Computed values

At the DFT-r2SCAN level, Ca4Cu (Pm-3m) shows a field gradient Vzz (Cu) of 0.00 ×10²¹ V/m².
According to r2SCAN+U, dicobalt diphosphate (C2/c) has a field gradient Vzz (Co) of -8.48 ×10²¹ V/m², a field gradient's asymmetry (Co) of 0.72, a quadrupole coupling size (Co) of 86.2 MHz, a highest NQR line (Co) of 17.5 MHz, a field gradient Vzz (P) of 5.68 ×10²¹ V/m² and a field gradient's asymmetry (P) of 0.27.
According to r2SCAN+rVV10, OSb2Sr4 (P21/m) has a field gradient Vzz (O) of -0.82 ×10²¹ V/m², a field gradient's asymmetry (O) of 0.11, a quadrupole coupling size (O) of 0.507 MHz and a highest NQR line (O) of 0.152 MHz.
According to DFT-r2SCAN, Ga2P3O9F3 (P63/m) has a field gradient Vzz (Ga) of 1.03 ×10²¹ V/m², a field gradient's asymmetry (Ga) of 0.00, a quadrupole coupling size (Ga) of 4.28 MHz, a highest NQR line (Ga) of 2.14 MHz, a field gradient Vzz (P) of 4.45 ×10²¹ V/m² and a field gradient's asymmetry (P) of 0.18.
At the DFT-r2SCAN level, La4RuSi (C2/c) shows a field gradient Vzz (Ru) of 14.6 ×10²¹ V/m², a field gradient's asymmetry (Ru) of 0.15, a quadrupole coupling size (Ru) of 162 MHz, a highest NQR line (Ru) of 48.5 MHz, a field gradient Vzz (Si) of 2.56 ×10²¹ V/m² and a field gradient's asymmetry (Si) of 0.37.
According to r2SCAN+rVV10, Br6Ca3Cl2Mg (C2/m) has a field gradient Vzz (Mg) of -0.34 ×10²¹ V/m², a field gradient's asymmetry (Mg) of 0.65, a quadrupole coupling size (Mg) of 1.64 MHz, a highest NQR line (Mg) of 0.459 MHz, a field gradient Vzz (Cl) of -4.70 ×10²¹ V/m² and a field gradient's asymmetry (Cl) of 0.72.
According to DFT-r2SCAN, BaInSn4 (Immm) has a field gradient Vzz (Ba) of 2.71 ×10²¹ V/m², a field gradient's asymmetry (Ba) of 0.61, a quadrupole coupling size (Ba) of 15.5 MHz, a highest NQR line (Ba) of 8.21 MHz, a field gradient Vzz (In) of 5.20 ×10²¹ V/m² and a field gradient's asymmetry (In) of 0.99.
At the DFT-r2SCAN level, CuGa4Ir2Sr (R-3m) shows a field gradient Vzz (Sr) of 0.99 ×10²¹ V/m², a field gradient's asymmetry (Sr) of 0.00, a quadrupole coupling size (Sr) of 7.33 MHz, a highest NQR line (Sr) of 1.22 MHz, a field gradient Vzz (Cu) of 0.37 ×10²¹ V/m² and a field gradient's asymmetry (Cu) of 0.00.